Computed values

F-covered bixbyite In2O3(111) with 3.4 F atoms per nm², reaction In* + 3 F* + C2H6(g) → In vacancy + InF2(C2H5)(g) + HF(g) at a top In atom (originally bonded to 3 O and 3 F), surface area of 1.78 nm² per cell | rev-vdW-DF2//r2SCAN+rVV10 (remark: r2SCAN+rVV10 missed its lab check on which materials etch) | overall reaction energy per atom removed: 5.89 eV
NiCl2(10-14) carrying one additional NiCl2 formula unit, reaction Ni* + 2 Cl* + Hhfac(g) → NiCl(hfac)(g) + HCl(g) at the added Ni atom (originally bonded to 4 Cl), surface area of 1.44 nm² per cell | ωB97M-V//r2SCAN+rVV10 (remark: r2SCAN+rVV10 missed its lab check on which materials etch) | overall reaction energy per atom removed: 1.20 eV
HfF4 (amorphous), reaction Hf* + 4 F* + 3 Hhfac(g) → Hf vacancy + HfF(hfac)3(g) + 3 HF(g) at a top Hf atom (originally bonded to 6 F), surface area of 1.39 nm² per cell | rev-vdW-DF2//r2SCAN+rVV10 (remark: r2SCAN+rVV10 missed its lab check on which materials etch; one site of one small amorphous model) | overall reaction energy per atom removed: 1.97 eV
a-HfO2 with 6.7 F/nm², reaction Hf* + 4 F* + PMe3(g) → Hf vacancy + HfF4(PMe3)(g) at a top Hf atom (originally bonded to 5 F and 1 O), surface area of 1.19 nm² per cell | ωB97M-V//r2SCAN+rVV10 (remark: not checked against measurements; one patch of a glass that a learned potential made; the surface is metastable, as it has a lower form) | overall reaction energy per atom removed: 3.56 eV